gaseous MnCl, name: manganese monochloride; binary-encounter-Bethe (BEB) theory on G0W0 levels//ωB97X-D3(BJ) (remark: not checked against measurements); σ_ion (total, electron impact, 70 eV) 7.56 Å²; σ_ion (total, electron impact, 100 eV) 7.29 Å²; σ_ion (total, electron impact, 200 eV) 5.86 Å²; σ_ion (total, electron impact, 500 eV) 3.56 Å²; σ_ion (total, electron impact, 1000 eV) 2.20 Å²
gaseous AlMe2(NC4H8), name: dimethyl(pyrrolidino)aluminium; binary-encounter-Bethe (BEB) theory on Hartree-Fock orbitals with an ωB97M-V threshold (remark: not checked against measurements); σ_ion (total, electron impact, 70 eV) 21.1 Å²; σ_ion (total, electron impact, 100 eV) 20.4 Å²; σ_ion (total, electron impact, 200 eV) 16.0 Å²; σ_ion (total, electron impact, 500 eV) 9.32 Å²; σ_ion (total, electron impact, 1000 eV) 5.62 Å²
gaseous SiH3(NHtBu), name: (tert-butylamino)silane; binary-encounter-Bethe (BEB) theory on G0W0 levels//ωB97X-D3(BJ) (remark: not checked against measurements); σ_ion (total, electron impact, 70 eV) 18.5 Å²; σ_ion (total, electron impact, 100 eV) 17.8 Å²; σ_ion (total, electron impact, 200 eV) 13.9 Å²; σ_ion (total, electron impact, 500 eV) 8.03 Å²; σ_ion (total, electron impact, 1000 eV) 4.83 Å²
gaseous Sc(iPr)Cl2, name: dichloro(isopropyl)scandium; binary-encounter-Bethe (BEB) theory on G0W0 levels//ωB97X-D3(BJ) (remark: not checked against measurements); σ_ion (total, electron impact, 70 eV) 19.6 Å²; σ_ion (total, electron impact, 100 eV) 18.8 Å²; σ_ion (total, electron impact, 200 eV) 14.6 Å²; σ_ion (total, electron impact, 500 eV) 8.46 Å²; σ_ion (total, electron impact, 1000 eV) 5.09 Å²
gaseous InMe2(SH), name: dimethyl(sulfanyl)indium; binary-encounter-Bethe (BEB) theory on G0W0 levels//ωB97X-D3(BJ) (remark: not checked against measurements); σ_ion (total, electron impact, 70 eV) 15.4 Å²; σ_ion (total, electron impact, 100 eV) 14.8 Å²; σ_ion (total, electron impact, 200 eV) 11.6 Å²; σ_ion (total, electron impact, 500 eV) 6.84 Å²; σ_ion (total, electron impact, 1000 eV) 4.17 Å²
gaseous BMe2(Me-amd), name: (N,N'-dimethylacetamidinato)dimethylborane; binary-encounter-Bethe (BEB) theory on G0W0 levels//ωB97X-D3(BJ) (remark: not checked against measurements); σ_ion (total, electron impact, 70 eV) 24.6 Å²; σ_ion (total, electron impact, 100 eV) 23.8 Å²; σ_ion (total, electron impact, 200 eV) 18.8 Å²; σ_ion (total, electron impact, 500 eV) 10.9 Å²; σ_ion (total, electron impact, 1000 eV) 6.62 Å²
gaseous SnFI2, name: fluorodiiodotin; binary-encounter-Bethe (BEB) theory on G0W0 levels//ωB97X-D3(BJ) (remark: not checked against measurements); σ_ion (total, electron impact, 70 eV) 15.3 Å²; σ_ion (total, electron impact, 100 eV) 14.2 Å²; σ_ion (total, electron impact, 200 eV) 10.6 Å²; σ_ion (total, electron impact, 500 eV) 5.98 Å²; σ_ion (total, electron impact, 1000 eV) 3.56 Å²
gaseous CClBr2, name: dibromochloromethyl radical; binary-encounter-Bethe (BEB) theory on G0W0 levels//ωB97X-D3(BJ) (remark: not checked against measurements); σ_ion (total, electron impact, 70 eV) 13.6 Å²; σ_ion (total, electron impact, 100 eV) 12.9 Å²; σ_ion (total, electron impact, 200 eV) 9.76 Å²; σ_ion (total, electron impact, 500 eV) 5.51 Å²; σ_ion (total, electron impact, 1000 eV) 3.29 Å²
gaseous Si(NMe2)3(OMe), name: tris(dimethylamino)(methoxy)silane; binary-encounter-Bethe (BEB) theory on G0W0 levels//ωB97X-D3(BJ) (remark: not checked against measurements); σ_ion (total, electron impact, 70 eV) 33.9 Å²; σ_ion (total, electron impact, 100 eV) 33.0 Å²; σ_ion (total, electron impact, 200 eV) 26.2 Å²; σ_ion (total, electron impact, 500 eV) 15.4 Å²; σ_ion (total, electron impact, 1000 eV) 9.32 Å²
gaseous Ti(iPr)(OMe)3, name: isopropyltrimethoxotitanium; binary-encounter-Bethe (BEB) theory on G0W0 levels//ωB97X-D3(BJ) (remark: not checked against measurements); σ_ion (total, electron impact, 70 eV) 28.1 Å²; σ_ion (total, electron impact, 100 eV) 27.7 Å²; σ_ion (total, electron impact, 200 eV) 22.4 Å²; σ_ion (total, electron impact, 500 eV) 13.4 Å²; σ_ion (total, electron impact, 1000 eV) 8.15 Å²
gaseous GaCl(OMe), name: chloro(methoxo)gallium; binary-encounter-Bethe (BEB) theory on G0W0 levels//ωB97X-D3(BJ) (remark: not checked against measurements); σ_ion (total, electron impact, 70 eV) 11.2 Å²; σ_ion (total, electron impact, 100 eV) 11.0 Å²; σ_ion (total, electron impact, 200 eV) 9.04 Å²; σ_ion (total, electron impact, 500 eV) 5.59 Å²; σ_ion (total, electron impact, 1000 eV) 3.50 Å²
gaseous B(NH2)(NHtBu)2, name: aminobis(tert-butylamino)borane; binary-encounter-Bethe (BEB) theory on G0W0 levels//ωB97X-D3(BJ) (remark: not checked against measurements); σ_ion (total, electron impact, 70 eV) 33.6 Å²; σ_ion (total, electron impact, 100 eV) 32.7 Å²; σ_ion (total, electron impact, 200 eV) 25.8 Å²; σ_ion (total, electron impact, 500 eV) 15.1 Å²; σ_ion (total, electron impact, 1000 eV) 9.12 Å²
gaseous TeHBr, name: bromohydridotellurium; binary-encounter-Bethe (BEB) theory on G0W0 levels//ωB97X-D3(BJ) (remark: not checked against measurements); σ_ion (total, electron impact, 70 eV) 10.2 Å²; σ_ion (total, electron impact, 100 eV) 9.30 Å²; σ_ion (total, electron impact, 200 eV) 6.72 Å²; σ_ion (total, electron impact, 500 eV) 3.66 Å²; σ_ion (total, electron impact, 1000 eV) 2.15 Å²
gaseous GeCl2(OH), name: dichloro(hydroxo)germanium; binary-encounter-Bethe (BEB) theory on G0W0 levels//ωB97X-D3(BJ) (remark: not checked against measurements); σ_ion (total, electron impact, 70 eV) 11.8 Å²; σ_ion (total, electron impact, 100 eV) 11.4 Å²; σ_ion (total, electron impact, 200 eV) 8.91 Å²; σ_ion (total, electron impact, 500 eV) 5.16 Å²; σ_ion (total, electron impact, 1000 eV) 3.10 Å²
gaseous PEt3, name: triethylphosphine; binary-encounter-Bethe (BEB) theory on G0W0 levels//ωB97X-D3(BJ) (remark: not checked against measurements); σ_ion (total, electron impact, 70 eV) 22.5 Å²; σ_ion (total, electron impact, 100 eV) 21.5 Å²; σ_ion (total, electron impact, 200 eV) 16.6 Å²; σ_ion (total, electron impact, 500 eV) 9.54 Å²; σ_ion (total, electron impact, 1000 eV) 5.73 Å²
gaseous Zr(OMe)4(SMe2), name: (dimethyl sulfide)tetramethoxozirconium; binary-encounter-Bethe (BEB) theory on Hartree-Fock orbitals with an ωB97M-V threshold (remark: not checked against measurements); σ_ion (total, electron impact, 70 eV) 30.1 Å²; σ_ion (total, electron impact, 100 eV) 29.9 Å²; σ_ion (total, electron impact, 200 eV) 24.4 Å²; σ_ion (total, electron impact, 500 eV) 14.6 Å²; σ_ion (total, electron impact, 1000 eV) 8.92 Å²
gaseous LaBr2(NH2), name: amidodibromolanthanum; binary-encounter-Bethe (BEB) theory on G0W0 levels//ωB97X-D3(BJ) (remark: not checked against measurements); σ_ion (total, electron impact, 70 eV) 17.6 Å²; σ_ion (total, electron impact, 100 eV) 16.5 Å²; σ_ion (total, electron impact, 200 eV) 12.4 Å²; σ_ion (total, electron impact, 500 eV) 6.99 Å²; σ_ion (total, electron impact, 1000 eV) 4.17 Å²
gaseous GaMe2(NSi2H6), name: (disilylamido)dimethylgallium; binary-encounter-Bethe (BEB) theory on G0W0 levels//ωB97X-D3(BJ) (remark: not checked against measurements); σ_ion (total, electron impact, 70 eV) 20.3 Å²; σ_ion (total, electron impact, 100 eV) 19.4 Å²; σ_ion (total, electron impact, 200 eV) 15.2 Å²; σ_ion (total, electron impact, 500 eV) 8.97 Å²; σ_ion (total, electron impact, 1000 eV) 5.50 Å²
gaseous SiMe3(dmp), name: (3-dimethylaminopropyl)trimethylsilane; binary-encounter-Bethe (BEB) theory on G0W0 levels//ωB97X-D3(BJ) (remark: not checked against measurements); σ_ion (total, electron impact, 70 eV) 30.7 Å²; σ_ion (total, electron impact, 100 eV) 29.6 Å²; σ_ion (total, electron impact, 200 eV) 23.0 Å²; σ_ion (total, electron impact, 500 eV) 13.3 Å²; σ_ion (total, electron impact, 1000 eV) 8.01 Å²
gaseous PdH(hfac), name: (hexafluoroacetylacetonato)hydridopalladium; binary-encounter-Bethe (BEB) theory on G0W0 levels//ωB97X-D3(BJ) (remark: not checked against measurements); σ_ion (total, electron impact, 70 eV) 23.3 Å²; σ_ion (total, electron impact, 100 eV) 24.4 Å²; σ_ion (total, electron impact, 200 eV) 21.6 Å²; σ_ion (total, electron impact, 500 eV) 13.9 Å²; σ_ion (total, electron impact, 1000 eV) 8.78 Å²
gaseous RuCl2(CO)2, name: dicarbonyldichlororuthenium; binary-encounter-Bethe (BEB) theory on G0W0 levels//ωB97X-D3(BJ) (remark: not checked against measurements); σ_ion (total, electron impact, 70 eV) 17.9 Å²; σ_ion (total, electron impact, 100 eV) 17.6 Å²; σ_ion (total, electron impact, 200 eV) 14.3 Å²; σ_ion (total, electron impact, 500 eV) 8.59 Å²; σ_ion (total, electron impact, 1000 eV) 5.25 Å²
gaseous C2H5I, name: iodoethane; binary-encounter-Bethe (BEB) theory on G0W0 levels//ωB97X-D3(BJ) (remark: not checked against measurements); σ_ion (total, electron impact, 70 eV) 11.5 Å²; σ_ion (total, electron impact, 100 eV) 10.8 Å²; σ_ion (total, electron impact, 200 eV) 8.11 Å²; σ_ion (total, electron impact, 500 eV) 4.56 Å²; σ_ion (total, electron impact, 1000 eV) 2.72 Å²
gaseous VO(NH2)3, name: triamidooxovanadium; binary-encounter-Bethe (BEB) theory on G0W0 levels//ωB97X-D3(BJ) (remark: not checked against measurements); σ_ion (total, electron impact, 70 eV) 14.1 Å²; σ_ion (total, electron impact, 100 eV) 14.0 Å²; σ_ion (total, electron impact, 200 eV) 11.6 Å²; σ_ion (total, electron impact, 500 eV) 7.07 Å²; σ_ion (total, electron impact, 1000 eV) 4.35 Å²
gaseous MgCl(NMe2), name: chloro(dimethylamido)magnesium; binary-encounter-Bethe (BEB) theory on G0W0 levels//ωB97X-D3(BJ) (remark: not checked against measurements); σ_ion (total, electron impact, 70 eV) 15.0 Å²; σ_ion (total, electron impact, 100 eV) 14.3 Å²; σ_ion (total, electron impact, 200 eV) 11.0 Å²; σ_ion (total, electron impact, 500 eV) 6.32 Å²; σ_ion (total, electron impact, 1000 eV) 3.79 Å²